DFT results

- Ga5Pd2Sc4 (P2/m): DFT (r2SCAN) bare Drude plasma energy 3.91 eV, minimum unscreened ħω_p over polarizations 2.85 eV, lowest plasmon energy ħω_pl 13.36 eV, plasmonic FOM (−Re ε/Im ε) at 633 nm 0.43, total solar absorptance of an opaque surface 38 %, T_vis of a 10 nm film 30 %
- TlH2Cl3 (C2/c): DFT (r2SCAN) mean Bader charge on thallium atoms 0.80 e, mean Bader charge on hydrogen atoms 0.40 e, mean Bader charge on chlorine atoms -0.53 e